Calculated properties

| Compound | Case | Method | Remark | Hole optical effective mass [m_0] | Unscreened plasma frequency [eV] |
|---|---|---|---|---|---|
| F-43m phase of BP with C-for-P substitution at 6.25% of the P positions (doping level 2.7×10²¹ cm⁻³) | neutral dopants in a periodic supercell, undoped r2SCAN lattice parameters, without SOC | LAK on r²SCAN geometries | the same calculation in HSE06 missed its lab check | 0.452 | 2.86 |
| BAs (F-43m) with Zn on 6.25% of the B sites (2.3×10²¹ cm⁻³) | periodic array of neutral dopants, at the undoped r2SCAN lattice, no spin-orbit coupling | r2SCAN meta-GGA | the same calculation in HSE06 missed its lab check; the mass is rough, as the band is strongly mixed | 0.394 | 2.82 |
| Fd-3m Si with [Be_Si] = 1.5×10²¹ cm⁻³ (3.12% of lattice sites) | neutral dopants in a periodic supercell, undoped r2SCAN lattice parameters, without SOC | TASK on r²SCAN geometries | the same calculation in HSE06 missed its lab check | 0.408 | 3.24 |
| Be-substituted SiGe (F-43m, 1.56% Be occupancy on the Ge site, 3.7×10²⁰ cm⁻³) | neutral dopants arranged periodically in an ordered alloy, fixed undoped r2SCAN cell, without spin-orbit interaction | TASK on r²SCAN geometries | the same calculation in HSE06 missed its lab check | 0.304 | 1.82 |
| γ-polytype InSe (R3m) where Cd occupies 6.25% of the In sites, dopant density 1.1 × 10²¹ cm⁻³ | bulk layered crystal, periodic neutral dopants, site beside 3 Se and 1 In (lower half of its layer, along z), undoped r2SCAN+rVV10 lattice, site symmetry 3m, no SOC | TASK on r²SCAN+rVV10 geometries | the same calculation in HSE06 missed its lab check; another form is close in energy, and other methods may prefer it; the mass is rough, as the band is strongly mixed | 0.706 | 1.44 |
| F-43m phase of GaP with Be-for-Ga substitution at 6.25% of the Ga positions (doping level 1.5×10²¹ cm⁻³) | neutral dopants in a periodic supercell, undoped r2SCAN lattice parameters, without SOC | LAK on r²SCAN geometries | the same calculation in HSE06 missed its lab check | 0.519 | 2.02 |
| Zn-substituted GaP (F-43m, 1.56% Zn occupancy on the Ga site, 3.9×10²⁰ cm⁻³) | neutral dopants in a periodic supercell, undoped r2SCAN lattice parameters, without SOC | TASK on r²SCAN geometries | the same calculation in HSE06 missed its lab check | 0.436 | 1.10 |